Computed values

Formula, Symmetry, Case, Method, Result
Ti2PSe2, R-3m, -, rev-vdW-DF2, density of electronic states g(E) within roughly 0.2 eV on either side of the Fermi level 0.424 states/eV per atom
Hf3IrPdIn3, P-6, -, DFT-LDA, density of electronic states g(E) within roughly 0.2 eV on either side of the Fermi level 0.408 states/eV per atom
Cd2Fe3Ge, R-3m, -, r²SCAN, density of electronic states g(E) within roughly 0.2 eV on either side of the Fermi level 0.772 states/eV per atom; spin polarization around the Fermi energy -46.86 %; highest spin moment of any atom 2.549 μ_B
L10 VPt, -, -, DFT-LDA, density of electronic states g(E) within roughly 0.2 eV on either side of the Fermi level 0.679 states/eV per atom; Fermi-surface average of v_F 4.707 10⁵ m/s
Ni6IrCo, P4/mmm, -, GGA-PBEsol, density of electronic states g(E) within roughly 0.2 eV on either side of the Fermi level 1.701 states/eV per atom; spin polarization around the Fermi energy -50.62 %; highest spin moment of any atom 1.743 μ_B; magnetocrystalline anisotropy energy (positive for an easy axis) 0.241 meV/atom; MAE per unit volume (positive for easy-axis anisotropy) 3.522 MJ/m³; orbital moment m_orb of the most strongly magnetic element 0.106 μ_B
Ni2B, I4/mcm, +6.75% [001]/[100] shear strain, r²SCAN, density of electronic states g(E) within roughly 0.2 eV on either side of the Fermi level 0.580 states/eV per atom; total energy per atom referenced to zero strain 12.10 meV/atom; σ_shear 6.818 GPa
NbMo6, R-3m, -, TPSS, density of electronic states g(E) within roughly 0.2 eV on either side of the Fermi level 0.522 states/eV per atom
Mg2Sc2Cu, I4/mmm, -, sX-LDA, density of electronic states g(E) within roughly 0.2 eV on either side of the Fermi level 0.527 states/eV per atom